Computed values

Formula; System; Theory; Remark; Result
the reaction AlH3(N(CH3)3)* → AlH3* + N(CH3)3* on Ir(111); -; rev-vdW-DF2; "this method missed its lab check; it probably has a faster way to split; only an estimate, as no saddle converged"; "activation energy from the adsorbed reactant 1.79 eV; saddle-point energy with respect to the gaseous reactant -2.70 eV"
the reaction CC(O)CHCO* → OCCHCO* + C* on Ru(10-11); -; r²SCAN+rVV10//rev-vdW-DF2; the same calculation in rev-vdW-DF2 missed its lab check; activation energy from the adsorbed reactant 1.00 eV
ligand dissociation Rh(CH3NC(CH3)NCH2)* → Rh* + CH3NC(CH3)NCH2* on the mixed Al/Rh-terminated (110) face of RhAl; -; r²SCAN+rVV10//rev-vdW-DF2; "the same calculation in rev-vdW-DF2 missed its lab check; an earlier saddle may be higher"; activation energy from the adsorbed reactant 0.41 eV
the reaction CH3CCHC(CH2)O* → CH3CCHC(CH)O* + H* on Mo(321); -; RPBE//rev-vdW-DF2; -; activation energy from the adsorbed reactant 1.11 eV
the reaction CNC(CH3)NC* → CNC(CH2)NC* + H* on Co/Si-terminated CoSi(100); -; optB88-vdW//rev-vdW-DF2; the same calculation in rev-vdW-DF2 missed its lab check; activation energy from the adsorbed reactant 1.08 eV
CH3C(C)(CH2)NH2* → CH3C(C)CH2* + NH2* on the Mo/N-terminated β-Mo2N(001) surface; -; rev-vdW-DF2; this method missed its lab check; activation energy from the adsorbed reactant 1.02 eV
the reaction Rh(C2H4)2(acac)* → Rh(C2H4)2* + acac* on Rh(211) precovered with 11.2 B per nm²; 1.78 nm² cell, acac: acetylacetonate; RPBE//rev-vdW-DF2; DFT didn't follow the whole path; "activation energy from the adsorbed reactant 0.66 eV; saddle-point energy with respect to the gaseous reactant 0.76 eV"
dissociation step *Al(CH2CHCH2)(CH3)2 → *Al(CH2CHCH2)(CH3) + *CH3 on the (110) facet of CoAl terminated by both Al and Co; -; RPBE//rev-vdW-DF2; "a bond is so stretched that an adsorbate may be little more than its pieces; the path may not begin at the reactant's pose"; activation energy from the adsorbed reactant 0.53 eV
elementary step O2* → 2 O* on the Si termination of tetragonal MoSi2(112) at a precoverage of 12.1 O nm⁻²; slab area 1.24 × 10⁻¹⁴ cm² per cell; rev-vdW-DF2; "this method missed its lab check on clean surfaces' barriers; the surface itself rearranges; it may split as it lands; the layer has a lower arrangement that the search missed; the layer rearranges into a higher form than its reference, and a lower one may exist; may include a further rebuilding of the surface; the path may rise further; only an estimate, as no saddle converged"; activation energy from the adsorbed reactant 0.79 eV
CH3CH2CHC* dissociation to CH3CHCHC* + H* on the NiSi(111) surface exposing both Ni and Si; -; optB88-vdW//rev-vdW-DF2; the same calculation in rev-vdW-DF2 missed its lab check; activation energy from the adsorbed reactant 1.21 eV
reaction CH3NH* → CH3N* + H* on Si-terminated ZrSi2(021) (axes c < a < b); -; RPBE//rev-vdW-DF2; -; activation energy from the adsorbed reactant 1.38 eV
surface decomposition of CH2CHCHC* to CHCHCHC* + H* on the Al termination of Al3Ti(110); -; r²SCAN+rVV10//rev-vdW-DF2; the same calculation in rev-vdW-DF2 missed its lab check; activation energy from the adsorbed reactant 1.44 eV
the reaction Ni(CH2CHCH2)(CH2CHCH)* → Ni(CH2CHCH2)* + CH2CHCH* on Si-terminated NiSi2(111); -; optB88-vdW//rev-vdW-DF2; the same calculation in rev-vdW-DF2 missed its lab check; activation energy from the adsorbed reactant 0.20 eV
the reaction Al(Me-amd)Cl2* → Al(Me-amd)Cl* + Cl* on Al/Sc-terminated Al3Sc(111); Me-amd: N,N'-dimethylacetamidinate; RPBE//rev-vdW-DF2; "a pose with a barely broken bond is lower; an earlier saddle may be higher; the top lies below the separated reactants or products"; activation energy from the adsorbed reactant -0.06 eV
Al(CH3CH(CH2)CH3)3Cl* → Al(CH3CH(CH2)CH3)2Cl* + CH3CH(CH2)CH3* on the Al/Ir-terminated IrAl(110) surface; -; optB88-vdW//rev-vdW-DF2; "the same calculation in rev-vdW-DF2 missed its lab check; a bond is so stretched that an adsorbate may be little more than its pieces; the path may not begin at the reactant's pose; DFT didn't follow the whole path"; activation energy from the adsorbed reactant 0.16 eV
CH3CHCH3* → CH3CCH3* + H* on the Si-terminated tetragonal WSi2(112) surface; -; RPBE//rev-vdW-DF2; the barrier may be too low, as DFT didn't follow the whole path; activation energy from the adsorbed reactant 1.88 eV
elementary step SiH2N(C(CH3)(NCH(CH3)2))(CH(CH3)2)* → SiHN(C(CH3)(NCH(CH3)2))(CH(CH3)2)* + H* over CoSi2(111) with Si termination; -; rev-vdW-DF2; this method missed its lab check; activation energy from the adsorbed reactant 0.54 eV
conversion of Mo((CH3)3CN) to Mo plus (CH3)3CN (all adsorbed) on a Mo5Si3(110) slab terminated by Si atoms; -; RPBE//rev-vdW-DF2; the saddle has no imaginary mode on a rigid slab; activation energy from the adsorbed reactant 1.57 eV
surface decomposition of CCN* to C2* + N* on the Si termination of NbSi2(10-12); -; r²SCAN+rVV10//rev-vdW-DF2; "the same calculation in rev-vdW-DF2 missed its lab check; the surface itself rearranges"; activation energy from the adsorbed reactant 1.17 eV
the reaction CH3CH(C)NC(CH3)NCH(CH)CH3* → CH3CH(C)NC(CH3)N* + CH3CHCH* on Co(0001); -; rev-vdW-DF2; this method missed its lab check; activation energy from the adsorbed reactant 0.88 eV
SiH2I(ads) → SiH2(ads) + I(ads) on the Cu(111) surface; -; optB88-vdW//rev-vdW-DF2; "the same calculation in rev-vdW-DF2 missed its lab check; the top lies below the separated reactants or products"; activation energy from the adsorbed reactant -0.01 eV
the reaction SiI* → I* + Si* on Si-terminated MnP-type RhSi(011) (axes b < a < c); -; rev-vdW-DF2; this method missed its lab check; activation energy from the adsorbed reactant 0.13 eV
reaction RuF* → Ru* + F* on Ru/Si-terminated CsCl-type RuSi(110); -; r²SCAN+rVV10//rev-vdW-DF2; the same calculation in rev-vdW-DF2 missed its lab check; activation energy from the adsorbed reactant 0.81 eV